rock-salt calcium sulphide by revPBE → TO phonon frequency at Γ 203 cm^-1; vs measured: zone-centre TO phonon = 229 cm⁻¹
rock-salt lead sulphide by PET-OMAD, harmonic, on a structure that the potential relaxed and DFT didn't → TO phonon frequency at Γ 71.4 cm^-1; vs measured: zone-centre TO phonon = 67 cm⁻¹ (NaCl type, 77 K)
rock-salt sodium iodide by LAK → TO phonon frequency at Γ 107 cm^-1; vs measured: zone-centre TO phonon = 115.5 cm⁻¹ (290 K)
CsCl-type TlBr [Pm-3m] by revTPSS → TO phonon frequency at Γ 45.1 cm^-1; vs measured: zone-centre TO phonon = 43 cm⁻¹ (table mostly at 300 K)
ordered chalcopyrite zinc tin diphosphide by B3LYP (remark: the highest polar mode's) → TO phonon frequency at Γ 345 cm^-1
tungsten(VI) oxytetrachloride (WOCl4) [No. 79] by DFT-LDA (remark: the highest polar mode's) → TO phonon frequency at Γ 757 cm^-1
diamond cubic elemental silicon by r²SCAN+D3 → TO phonon frequency at Γ 524 cm^-1, ωLO(Γ) 524 cm^-1; vs measured: zone-centre TO phonon = 519 cm⁻¹, zone-centre LO phonon = 520 cm⁻¹ (diamond, degenerate with TO, Raman)
rubidium iron molybdate (RbFeMo2O8) [No. 164] by r²SCAN+D4 (remark: the highest polar mode's) → TO phonon frequency at Γ 968 cm^-1
rock-salt CrN [Fm-3m] by SCAN → TO phonon frequency at Γ 418 cm^-1
scheelite-type SrMoO4 [I41/a] by DFT-LDA (remark: the highest polar mode's) → TO phonon frequency at Γ 816 cm^-1
1T-zirconium(IV) sulfide [No. 164] by r²SCANh (remark: the highest polar mode's) → TO phonon frequency at Γ 334 cm^-1
monoclinic Ga2S3 [Cc] by GGA-PBE (remark: the highest polar mode's) → TO phonon frequency at Γ 383 cm^-1; vs measured: Ga2S3 (γ, F-43m): zone-centre TO phonon = 9.45 THz (298 K, infrared reflectivity)